compound, space group, case, lab value, method, remark, surface formation energy [J m-2]
InGa4PSb4, Cm, "(010) surface, 4.3 Å film", -, SevenNet-0 (machine-learned potential), -, 0.29
L21 MnRh2Sn, -, "(110) facet, film thickness 8.8 Å", -, PET-OMat-S (machine-learned potential), -, 1.35
GaAlSb2, Cm, "(010) surface, 5.6 Å film", -, PET-MAD-S 1.6 (machine-learned potential), -, 0.26
TiTaGeSi3, C2, "(100) facet, film thickness 4.3 Å", -, DFT (PBE), -, 1.54
osbornite (TiN), -, "(001) facet, film thickness 6.3 Å", -, r2SCAN meta-GGA, doubtful: it includes the strain energy of another functional's geometry, 1.38
rock-salt ZrN, Fm-3m, "(001) surface, 15.9 Å film", -, r2SCAN meta-GGA, -, 1.58
ScNbSiGe, Pmc21, "(010) facet, film thickness 10.4 Å", -, DFT (PBEsol), -, 2.36
β-TaNO, P21/c, "(001) facet, film thickness 5.1 Å", -, DFT-LDA, -, 1.97
Ni3Bi4, C2/m, "(001) facet, film thickness 16.6 Å", -, DFT-LDA, doubtful: it includes the strain energy of another functional's geometry, 0.80
bcc Fe, Im-3m, "(110) surface, 10.0 Å film", Fe (Im-3m): mean surface energy 1.95 J/m², EAM (force field), -, 1.43
MoFe, Cmme, "(010) facet, film thickness 6.3 Å", -, EAM (force field), -, 1.73
Ti2CN, R-3m, "(11-20) surface, 9.1 Å film", -, DFT (PBE), -, 3.15